DFT results

We ran DFT-r2SCAN on an N dangling bond bonded to two Si, close to the interface of Si₂N₂O on (001) Si (0.9 Å into the amorphous Si2N2O from interface 1, total charge 0, reaction: N• + H2 → N-H + H) (remark: one path at one site in one model; the released atom ends up bonded, not free; an end point may not be fully relaxed; more than one step, with one saddle converged; the path dips below its start; only H's modes are counted; not checked against measurements) and found that its zero-point energy correction to the forward activation energy, with hydrogen is -0.065 eV, its ZPE(TS) − ZPE(initial state), D isotope is -0.046 eV, its zero-point vibrational energy correction to the reverse activation barrier, ordinary hydrogen (¹H) is -0.245 eV, its zero-point energy correction to the reverse barrier for deuterium is -0.173 eV, its reaction ZPE change, products minus reactants, with ¹H is 0.179 eV and its zero-point vibrational energy (ZPVE) correction to the energy of reaction, deuterium case is 0.127 eV.
We ran DFT-r2SCAN on a Ge dangling bond (backed by three Ge) near the interface of GeO2 on Ge(001) (1.5 Å into the Ge from interface 2, total charge +1, reaction: Ge-H + H on an anion → bare Ge + H2) (remark: one path at one site in one model; the reactants have a lower arrangement; only H's modes are counted; not checked against measurements) and found that its zero-point energy correction to the forward activation energy, with hydrogen is -0.118 eV, its ZPE(TS) − ZPE(initial state), D isotope is -0.084 eV, its zero-point vibrational energy correction to the reverse activation barrier, ordinary hydrogen (¹H) is -0.008 eV, its zero-point energy correction to the reverse barrier for deuterium is -0.005 eV, its reaction ZPE change, products minus reactants, with ¹H is -0.111 eV and its zero-point vibrational energy (ZPVE) correction to the energy of reaction, deuterium case is -0.078 eV.
When a C dangling bond (backed by three C) near the interface of SiO2 on diamond(111) (0.7 Å into the diamond from interface 1, total charge 0, reaction: C• + H2 → C-H + H) is calculated with DFT-r2SCAN (remark: one path at one site in one model; only H's modes are counted; not checked against measurements), the zero-point energy correction to the forward activation energy, with hydrogen is -0.038 eV, the ZPE(TS) − ZPE(initial state), D isotope is -0.027 eV, the zero-point vibrational energy correction to the reverse activation barrier, ordinary hydrogen (¹H) is -0.055 eV, the zero-point energy correction to the reverse barrier for deuterium is -0.039 eV, the reaction ZPE change, products minus reactants, with ¹H is 0.016 eV and the zero-point vibrational energy (ZPVE) correction to the energy of reaction, deuterium case is 0.012 eV.
We ran DFT-r2SCAN on a Si dangling bond bonded to two C atoms and one N atom near the interface between nitrided SiO2 and 4H-SiC(11-20) (0.6 Å into the 4H-SiC from interface 1, total charge 0, reaction: Si• + H2 → Si-H + H) (remark: one path at one site in one model; a doubtful saddle; no saddle lies above both ends; only H's modes are counted; the same calculation in HSE06 missed its lab check) and found that its zero-point energy correction to the forward activation energy, with hydrogen is -0.110 eV, its ZPE(TS) − ZPE(initial state), D isotope is -0.078 eV, its zero-point vibrational energy correction to the reverse activation barrier, ordinary hydrogen (¹H) is 0.000 eV, its zero-point energy correction to the reverse barrier for deuterium is 0.000 eV, its reaction ZPE change, products minus reactants, with ¹H is -0.110 eV and its zero-point vibrational energy (ZPVE) correction to the energy of reaction, deuterium case is -0.078 eV.